| Formula | Case | Method | Remark | Result |
|---|---|---|---|---|
| amorphous In-Ga-Zn oxide (In:Ga:Zn = 1:4:1) | O atom (bonded to 3 Ga at 1.82 to 1.93 Å), defect-free, quenched sample 8 | r2SCAN with semicore states | such values missed their lab check; a learned potential made the glass | quadrupole coupling C_Q of ¹⁷O 4.84 MHz |
| a-InGaZnO (In:Ga:Zn = 3:1:1) | O atom (of a hydroxyl; neighbours Zn at 2.01 Å (which has 4 O), In at 2.12 Å (4 O), Zn at 2.18 Å (5 O); H at 1.013 Å; 1.01 Å from the defect) at interstitial H (charge -1; as a hydroxyl; nearest metals In at 2.3 Å, Zn at 2.3 Å, Zn at 2.6 Å, In at 2.7 Å and In at 2.8 Å) | DFT-r2SCAN | such values missed their lab check; a learned potential made the glass; it may ionize in a larger cell; metals trap two of the electrons, and in HSE06 such forms are almost never as stable as charge +1; the sign means little, as η is near 1 | quadrupole coupling C_Q of ¹⁷O -3.09 MHz; field-gradient asymmetry η 0.95 |
| amorphous oxide of In and Ga in the atomic ratio 1:2 | O atom (bonded to 1 In and 2 Ga; 3.42 Å from the defect) at interstitial H (charge -1; as a hydroxyl; nearest metals Ga at 2.4 Å, In at 2.8 Å, Ga at 2.9 Å, Ga at 3.1 Å and Ga at 3.4 Å) | HSE06 on r2SCAN geometries | such values missed their lab check; a learned potential made the glass; metals trap two of the electrons, and in HSE06 such forms are almost never as stable as charge +1 | quadrupole coupling C_Q of ¹⁷O 5.92 MHz |
| amorphous oxide of In and Zn in the atomic ratio 2:1 | O atom (bonded to 3 In; 2.78 Å from the defect) at an O vacancy holding one H (charge +1; as H on metal; the missing O was bonded to 3 In and 1 Zn; nearest metals In at 1.9 Å, In at 2.3 Å, In at 2.3 Å, Zn at 2.7 Å and In at 3.3 Å) | LAK on r2SCAN geometries | such values missed their lab check; a learned potential made the glass | quadrupole coupling C_Q of ¹⁷O 4.73 MHz |
| amorphous Ga-Zn oxide (Ga:Zn = 5:1) | O atom (bonded to 3 Ga; 2.55 Å from the defect) at an O vacancy holding two H (charge 0; as two H on metals; the missing O was bonded to 3 Ga; nearest metals Ga at 1.7 Å, Ga at 1.9 Å, Ga at 2.3 Å, Ga at 3.3 Å and Ga at 3.4 Å) | LAK on r2SCAN geometries | such values missed their lab check; a learned potential made the glass | quadrupole coupling C_Q of ¹⁷O 4.30 MHz |
| amorphous oxide of Ga and Zn in the atomic ratio 1:2 | O atom (bonded to 2 Ga and 1 Zn; 3.22 Å from the defect) at an O vacancy holding one H (charge -1; as H on metal; the missing O was bonded to 1 Ga and 3 Zn; nearest metals Ga at 1.7 Å, Zn at 1.9 Å, Zn at 2.1 Å, Zn at 2.3 Å and Ga at 3.5 Å) | DFT-r2SCAN | such values missed their lab check; a learned potential made the glass; metals trap two of the electrons, and in HSE06 such forms are almost never as stable as charge +1 | quadrupole coupling C_Q of ¹⁷O 4.17 MHz; field-gradient asymmetry η 0.80 |
| a-InGaZnO (In:Ga:Zn = 3:2:1) | O atom (bonded to 2 In and 2 Ga; 3.59 Å from the defect) at interstitial H (charge +1; as a hydroxyl; nearest metals Ga at 2.5 Å, In at 2.7 Å, Zn at 2.8 Å, Ga at 3.1 Å and In at 3.1 Å) | DFT-r2SCAN | such values missed their lab check; a learned potential made the glass; includes a lasting rearrangement of the glass | quadrupole coupling C_Q of ¹⁷O 3.46 MHz; field-gradient asymmetry η 0.16 |
| a-InGaZnO (In:Ga:Zn = 10:1:1) | O atom (bonded to 3 In and 1 Zn; 3.48 Å from the defect) at interstitial H (charge -1; as a hydroxyl; nearest metals Ga at 2.4 Å, In at 2.6 Å, In at 2.7 Å, In at 2.7 Å and In at 3.2 Å) | DFT-r2SCAN | such values missed their lab check; a learned potential made the glass; metals trap two of the electrons, and in HSE06 such forms are almost never as stable as charge +1; includes a lasting rearrangement of the glass | quadrupole coupling C_Q of ¹⁷O 2.62 MHz; field-gradient asymmetry η 0.50 |
| a-InGaZnO (In:Ga:Zn = 2:1:2) | O atom (bonded to 2 In, 1 Ga and 1 Zn; 3.25 Å from the defect) at an O vacancy holding two H (charge +2; as one H on metal and a hydroxyl; the missing O was bonded to 3 In and 1 Zn; nearest metals Zn at 1.9 Å, In at 2.1 Å, In at 2.2 Å, Ga at 3.7 Å and In at 3.8 Å) | DFT-r2SCAN | such values missed their lab check; a learned potential made the glass; the sign means little, as η is near 1 | quadrupole coupling C_Q of ¹⁷O -2.78 MHz; field-gradient asymmetry η 0.92 |
| a-InGaZnO (In:Ga:Zn = 2:3:1) | O atom (neighbours Ga at 1.94 Å (which has 4 O), Zn at 2.05 Å (4 O), In at 2.20 Å (6 O), In at 2.22 Å (5 O); 2.48 Å from the defect) at an O vacancy holding one H (charge -1; as H on metal; the missing O was bonded to 1 In and 2 Ga; nearest metals In at 1.8 Å, Ga at 1.8 Å, Ga at 2.4 Å, Zn at 2.8 Å and In at 2.9 Å) | LAK on r2SCAN geometries | such values missed their lab check; a learned potential made the glass; metals trap two of the electrons, and in HSE06 such forms are almost never as stable as charge +1 | quadrupole coupling C_Q of ¹⁷O 2.40 MHz; field-gradient asymmetry η 0.21 |
| amorphous oxide of In and Ga in the atomic ratio 1:1 | O atom (bonded to 3 In at 2.07 to 2.29 Å), defect-free, melt-quenched sample 5 | LAK on r2SCAN geometries | such values missed their lab check; a learned potential made the glass | quadrupole coupling C_Q of ¹⁷O 3.52 MHz |
| amorphous oxide of In and Zn in the atomic ratio 1:3 | O atom (bonded to 3 In and 1 Zn at 1.97 to 2.36 Å), defect-free, melt-quenched sample 7 | LAK on r2SCAN geometries | such values missed their lab check; a learned potential made the glass | quadrupole coupling C_Q of ¹⁷O 3.87 MHz |
| amorphous Ga-Zn oxide (Ga:Zn = 1:5) | O atom (neighbours Ga at 1.79 Å (which has 4 O), Zn at 1.91 Å (4 O), Zn at 1.93 Å (4 O); 2.53 Å from the defect) at interstitial H (charge -1; as H on metal; nearest metals Zn at 1.6 Å, Zn at 1.7 Å, Zn at 2.5 Å, Zn at 3.0 Å and Ga at 3.0 Å) | LAK on r2SCAN geometries | such values missed their lab check; a learned potential made the glass; usually not the lowest form at this charge; includes a lasting rearrangement of the glass | quadrupole coupling C_Q of ¹⁷O 4.32 MHz; field-gradient asymmetry η 0.28 |
| a-InGaZnO (In:Ga:Zn = 1:2:1) | O atom (bonded to 2 In and 1 Zn at 1.91 to 2.09 Å), defect-free, melt-quenched sample 5 | LAK on r2SCAN geometries | such values missed their lab check; a learned potential made the glass | quadrupole coupling C_Q of ¹⁷O 4.22 MHz |
| amorphous oxide of In and Zn in the atomic ratio 5:1 | O atom (bonded to 4 In at 2.09 to 2.38 Å), defect-free, melt-quenched sample 5 | r2SCAN with semicore states | such values missed their lab check; a learned potential made the glass | quadrupole coupling C_Q of ¹⁷O 3.24 MHz |
| amorphous oxide of Ga and Zn in the atomic ratio 1:1 | O atom (bonded to 2 Ga and 1 Zn; 2.69 Å from the defect) at interstitial H (charge -1; as H on metal; nearest metals Zn at 1.7 Å, Ga at 1.8 Å, Zn at 3.1 Å, Zn at 3.2 Å and Ga at 3.2 Å) | LAK on r2SCAN geometries | such values missed their lab check; a learned potential made the glass; usually not the lowest form at this charge | quadrupole coupling C_Q of ¹⁷O 4.14 MHz |